MoN [P63/mmc], under -0.8% of biaxial strain in the (0001) plane / optB88-vdW / density of states within about 0.4 eV of the Fermi level 0.408 states/eV per atom
Sr2TiTaO6 [P4/mmm, no. 123], Sn atom occupying a Ti lattice site, 1 out of 4 / DFT (PBE) / density of states within about 0.4 eV of the Fermi level 0.229 states/eV per atom
K2OsBr6 [Fm-3m] / DFT (PBEsol) / density of states within about 0.4 eV of the Fermi level 0.454 states/eV per atom / spin polarisation near the Fermi level -63.31 % / largest spin moment on one atom 1.395 μB
antifluorite Mg2Sn [Fm-3m], neutral Mg vacancy, 24-atom cell / DFT (PBEsol) / density of states within about 0.4 eV of the Fermi level 0.249 states/eV per atom
Hf2ZrSe3Te3 [P3m1, no. 156], neutral vacant Hf site (site 2 of 2), 36-atom supercell / PBE+D3(BJ) / density of states within about 0.4 eV of the Fermi level 0.290 states/eV per atom
VTaC2 [R-3m], Hf substituting for Ta, 25% Hf / DFT (PBE) / density of states within about 0.4 eV of the Fermi level 0.433 states/eV per atom
TaGe2 [P3212] / DFT (PBE) / density of states within about 0.4 eV of the Fermi level 0.332 states/eV per atom
TaNbN2 [Pmm2] / DFT (PBEsol) / density of states within about 0.4 eV of the Fermi level 0.093 states/eV per atom / shear modulus (Hill average) 243.1 GPa / Young's modulus (Hill average) 592.6 GPa
IrRhAl4 [I4/mmm], neutral N interstitial, 24-atom cell / DFT (LDA) / density of states within about 0.4 eV of the Fermi level 0.308 states/eV per atom
AgFeGa4Se8 [C2, no. 5] / DFT (r2SCAN) / density of states within about 0.4 eV of the Fermi level 0.286 states/eV per atom / spin polarisation near the Fermi level -21.36 % / largest spin moment on one atom 3.576 μB
NbSTe, sheet / DFT (LDA) / density of states within about 0.4 eV of the Fermi level 0.624 states/eV per atom
honeycomb Na2IrO3, neutral vacant Na site (site 3 of 3), 36-atom supercell / DFT (r2SCAN) / density of states within about 0.4 eV of the Fermi level 0.330 states/eV per atom / spin polarisation near the Fermi level -59.74 % / net spin moment of the cell 6.999 μB / largest spin moment on one atom 0.530 μB
ZrTi2C3 [P-3m1, no. 164], neutral vacant Zr site, 24-atom supercell / DFT (PBEsol) / density of states within about 0.4 eV of the Fermi level 0.298 states/eV per atom
SrRuO3 [Imma, no. 74], F atom occupying an O lattice site (5-fold site), 1 out of 18 / DFT (PBEsol) / density of states within about 0.4 eV of the Fermi level 0.580 states/eV per atom / spin polarisation near the Fermi level -14.31 % / net spin moment of the cell 8.783 μB / largest spin moment on one atom 0.861 μB
Ta2Nb4C3 [Cm, no. 8], Hf atom occupying a Ta lattice site (site 2 of 2), 1 out of 6 / RPBE / density of states within about 0.4 eV of the Fermi level 0.452 states/eV per atom
bcc Au, neutral O at an interstitial site, 32-atom supercell / r²SCAN+D4 / density of states within about 0.4 eV of the Fermi level 0.280 states/eV per atom
Si7C [R3], Al substituting for C, 1 in 4 / RPBE / density of states within about 0.4 eV of the Fermi level 0.164 states/eV per atom
rock-salt ZrC [Fm-3m] / rVV10 / density of states within about 0.4 eV of the Fermi level 0.163 states/eV per atom
Ge15P [R-3m, no. 166], dopants on nearby sites / AM05 / density of states within about 0.4 eV of the Fermi level 0.112 states/eV per atom
IrPd2 [P-3m1, no. 164], Cu atom occupying an Ir lattice site, 1 out of 9 / DFT (PBE) / density of states within about 0.4 eV of the Fermi level 1.481 states/eV per atom
Ti2CrN3 [Immm] / DFT (r2SCAN) / density of states within about 0.4 eV of the Fermi level 0.343 states/eV per atom / spin polarisation near the Fermi level -14.75 % / largest spin moment on one atom 2.139 μB
NbSnS4, Al atom occupying a Sn lattice site in a sheet, Al doping level: 25% / DFT (LDA) (remark: doubtful) / density of states within about 0.4 eV of the Fermi level 0.291 states/eV per atom
YAg3AuIn [R3m, no. 160] / DFT (LDA) / density of states within about 0.4 eV of the Fermi level 0.158 states/eV per atom
MgHf2N3I [P4/mmm, no. 123] / DFT (PBEsol) / density of states within about 0.4 eV of the Fermi level 0.203 states/eV per atom